Calculated properties

At the rev-vdW-DF2 level, the band of the scissor of NH2 bonded to Si (3 modes per cell) at the reacting site before the step N-H* + Hf(NMe2)4 → N-Hf(NMe2)3* + HNMe2 on a-Si₃N₄ surface (4.3 NH₂ nm⁻², 4.3 NH nm⁻²) (A_cell = 1.2 nm²) (remark: such values missed their lab check in r2SCAN+rVV10; one small patch, and a learned potential made the glass) shows a harmonic freq. (intensity-weighted avg.) of 1495 cm⁻¹.

According to rev-vdW-DF2, the band of the Si-H stretch of SiH bonded to three Si (4 modes per cell) at the reacting site after the step Si-H* + MoOCl4 → Si-MoOCl3* + HCl on Si(100)-(2×1), with one H on each dimer atom (1.2 nm² cell) (remark: the product may have lower forms) has a harmonic freq. (intensity-weighted avg.) of 2105 cm⁻¹.

At the PBEsol level, the band of the Si-O stretch of O bonded to Ru and Si (the higher in wavenumber of 2 such; one mode per cell) at the reacting site after the step O-H* + O-Ru(C5H5)* → (O)2Ru* + CpH (earlier: RuCp2 binds at O-H and loses Cp as CpH) on a-SiO₂ terminated by OH at an areal density of 4.1 nm⁻² (A_cell = 1.5 nm²) (remark: such values missed their lab check in r2SCAN+rVV10; one small patch, and a learned potential made the glass; the product may have lower forms) shows a harmonic vibrational frequency of 1009 cm⁻¹.

According to RPBE at r2SCAN's lattice, As on N's site next to B on Ga's site in wurtzite GaN (P63mc) (charge 0, Cs symmetry, local vibrational mode: the highest of 5) has a harmonic frequency of 828 cm⁻¹.

At the PBEsol level, the band of the scissor of SiH2 bonded to N and O (one mode per cell) at the reacting site before the step O-H* + O-SiH2(NHtBu)* → (O)2SiH2* + tBuNH2 (earlier: SiH2(NHtBu)2 binds at O-H and loses NHtBu as tBuNH2) on a-InGaZnO₄ terminated by OH at an areal density of 6.9 nm⁻² (A_cell = 1.2 nm²) (remark: such values missed their lab check in r2SCAN+rVV10; one small patch, and a learned potential made the glass) shows a harmonic vibrational frequency of 897 cm⁻¹.

At the r2SCAN level, N on O's site in HfO2 (Pca21) (charge +2, at a 3-fold site of O, C1 symmetry, local vibrational mode: the only one, mainly a stretch of O-N) (remark: its lab check passed, but had no case like this) shows a harmonic frequency of 951 cm⁻¹, a harmonic vibrational frequency with the defect's ¹⁴N replaced by ¹⁵N of 934 cm⁻¹ and a ¹⁸O-labelled mode wavenumber in the harmonic approximation (label replacing one ¹⁶O at 1.41 Å from the N of the defect) of 928 cm⁻¹.

At the rev-vdW-DF2 level, the band of the symmetric Si-C stretch of CH3 bonded to Ru and Si (one mode per cell) at the reacting site after the step SiHMe3 → SiMe3* + H* on clean Ru(0001) surface (A_cell = 1.0 nm²) (remark: such values missed their lab check in r2SCAN+rVV10; the product may have lower forms) shows a harmonic vibrational frequency of 556 cm⁻¹.

According to rev-vdW-DF2, the band of the rock of CH2 bonded to C and Zn (one mode per cell) at the reacting site after the step ZnEt2 → ZnEt* + Et* on clean Rh(111) surface (A_cell = 1.0 nm²) (remark: such values missed their lab check in r2SCAN+rVV10; the product may have lower forms) has a harmonic vibrational frequency of 603 cm⁻¹.